The (100) surface of Sc5SiS5 (C2/m) (11.0 Å film) was studied in DFT (PBEsol), where its near-Fermi-level density of states (DOS, window half-width ≈ 0.2 eV) equals 0.291 states/eV per atom.
ZnAl4As4Se(11-20) surface (R3m, No. 160) (8.0 Å film) was studied in sX-LDA, where its calculated electronic band gap equals 1.71 eV.